DFT results

Task: estimate the diffusion Monte Carlo on cohesion (with LDA's fixed nodes, against r²SCAN+rVV10) result for strontiofluorite (strontium difluoride).
Answer: change in cohesive energy on going from DFT to diffusion QMC -0.14 eV atom⁻¹

Q: What does diffusion Monte Carlo on cohesion (with LDA's fixed nodes, against r²SCAN) give for SrCa4O5 (I4/m)?
A: The change in cohesive energy on going from DFT to diffusion QMC is -0.19 eV atom⁻¹.

Q: What does diffusion Monte Carlo on cohesion (with LDA's fixed nodes, against r²SCAN) give for As1 Cs1 Rb2 (Fm-3m)?
A: The change in cohesive energy on going from DFT to diffusion QMC is 0.08 eV atom⁻¹.

Task: estimate the diffusion Monte Carlo on cohesion (with LDA's fixed nodes, against r²SCAN) result for rhombohedral Al4C3 (R-3m).
Answer: change in cohesive energy on going from DFT to diffusion QMC -0.02 eV atom⁻¹

Q: What does diffusion Monte Carlo on cohesion (with LDA's fixed nodes, against r²SCAN) give for BaSiF6 (R-3m)?
A: The change in cohesive energy on going from DFT to diffusion QMC is 0.03 eV atom⁻¹.

Task: estimate the diffusion Monte Carlo on cohesion (with LDA's fixed nodes, against r²SCAN+rVV10) result for C5H4O3N2S2 (P-1).
Answer: change in cohesive energy on going from DFT to diffusion QMC -0.12 eV atom⁻¹

Task: estimate the diffusion Monte Carlo on cohesion (with LDA's fixed nodes, against r²SCAN+rVV10) result for Ba1 Be1 O4 Si1 (P63).
Answer: change in cohesive energy on going from DFT to diffusion QMC -0.15 eV atom⁻¹

Q: What does diffusion Monte Carlo on cohesion (with LDA's fixed nodes, against r²SCAN+rVV10) give for F1 I3 N2 O2 Y2 Zr2 (P21/m)?
A: The change in cohesive energy on going from DFT to diffusion QMC is -0.04 eV atom⁻¹.